Computed values

Cu2YTlF8 (I422)
functional: r2SCAN+U
mean Tl Bader volume: 26.9 Å3
mean Y Bader volume: 11.8 Å3
mean Cu Bader volume: 11.2 Å3
mean F Bader volume: 13.9 Å3

Y8Ge3Se4S (R-3m)
functional: r2SCAN meta-GGA
C11: 142 GPa
C12: 37.9 GPa
C13: 48.9 GPa
C33: 127 GPa
C44: 63.3 GPa
C14: -16.8 GPa

Ru5TaSc2Si2 (P4/mbm)
functional: r2SCAN meta-GGA
absorptive part ε_2 of the interband dielectric function averaged from 800 to 2500 nm: 14

ZnPd2Sr6 (P-31m)
functional: r2SCAN meta-GGA
avg. Bader charge (Sr): 1.12 e
avg. Bader charge (Pd): -2.12 e
avg. Bader charge (Zn): -2.49 e

CsNaAl2Cl8 (R-3)
functional: r2SCAN+rVV10
nearest-neighbour Al–Cl distance: 2.15 Å
nearest-neighbour Na–Cl distance: 2.79 Å
nearest-neighbour Cs–Cl distance: 3.65 Å

PtRuCaGe2 (I-4m2)
functional: r2SCAN meta-GGA
absorptive part of the interband relative permittivity at 0.5 eV: 14
absorptive part of the interband relative permittivity at 0.75 eV: 23
absorptive part of the interband relative permittivity at 1 eV: 19
absorptive part of the interband relative permittivity at 1.25 eV: 16
absorptive part of the interband relative permittivity at 1.5 eV: 20
absorptive part of the interband relative permittivity at 2 eV: 16

SnCuNiSc (F-43m)
functional: r2SCAN meta-GGA
avg. Bader charge (Sc): 1.49 e
avg. Bader charge (Ni): -0.77 e
avg. Bader charge (Cu): -0.45 e
avg. Bader charge (Sn): -0.26 e

C20H22Br2N2O2 (P-1)
functional: r2SCAN+rVV10
bulk modulus B: 15 GPa

Fe4U3Ge4 (Immm)
functional: r2SCAN meta-GGA
electric field gradient V_zz at Fe: -4.15 ×10²¹ V/m²
(V_xx − V_yy)/V_zz at the Fe site: 0.35

Ho2O2(CN2) (P-3m1)
functional: r2SCAN meta-GGA
electron density-of-states effective mass: 0.73 m₀
conduction band effective density of states N_c at 300 K: 1.6e+19 cm⁻³
splitting between the lowest and second-lowest conduction bands: 1.20 eV
effective mass of holes: 2.9 m₀
hole DOS mass m_dh: 7.8 m₀
effective valence band density of states (300 K): 5.5e+20 cm⁻³

Mo6Ta (R-3)
functional: r2SCAN meta-GGA
absorptive part of the interband relative permittivity at 0.5 eV: 42
absorptive part of the interband relative permittivity at 0.75 eV: 25
absorptive part of the interband relative permittivity at 1 eV: 31
absorptive part of the interband relative permittivity at 1.25 eV: 33
absorptive part of the interband relative permittivity at 1.5 eV: 35
absorptive part of the interband relative permittivity at 2 eV: 28

Rh3V2Mg (P4/mmm)
functional: r2SCAN meta-GGA
mean Mg Bader volume: 5.3 Å3
mean V Bader volume: 9.6 Å3
mean Rh Bader volume: 20.0 Å3

PtIrCoTa (Pmmm)
functional: r2SCAN meta-GGA
DOS at the Fermi level: 0.30 per eV per atom

Ca3TaO6 (R-3)
functional: r2SCAN meta-GGA
V/N: 14 A^3/atom

Sn3Ru2La3 (C2/m)
functional: r2SCAN meta-GGA
bulk modulus B: 69 GPa

Ga2Mn6N (P4/mmm)
functional: r2SCAN meta-GGA
absorptive part of the interband relative permittivity at 0.5 eV: 58
absorptive part of the interband relative permittivity at 0.75 eV: 34
absorptive part of the interband relative permittivity at 1 eV: 26
absorptive part of the interband relative permittivity at 1.25 eV: 22
absorptive part of the interband relative permittivity at 1.5 eV: 18
absorptive part of the interband relative permittivity at 2 eV: 14